crystal  symmetry  case  theory  remark  γ_surf [J/m2]
β-Sn3N4  P63/m  (0001) surface, 6.9 Å film  DFT-PBE  doubtful: it includes the strain energy of another functional's geometry  1.3
(11-20) ordered Ga0.8Al0.2P surface  R3m  film 7.6 angstroms in thickness  DFT (LDA)  -  1.0
(11-20) NiFe surface  P-6m2  film 8.6 angstroms in thickness  DFT-PBEsol  -  2.6
(110) CuAu-type NiPt surface  -  film 11.4 angstroms in thickness  vdW-DF-C09  doubtful: it includes the strain energy of another functional's geometry  2.8
(111) L12 LaSn3 surface  -  film 5.6 angstroms in thickness  DFT-PBE  -  0.6
(001) rock salt CaSe surface  Fm-3m  film 14.7 angstroms in thickness  DFT-PBE  doubtful: it includes the strain energy of another functional's geometry  0.4
CsRbO2  Imm2  (100) surface, 10.5 Å film  DFT-PBEsol  -  0.4
(100) LaAlTe3 surface  I-4m2  film 8.8 angstroms in thickness  DFT-PBEsol  -  0.4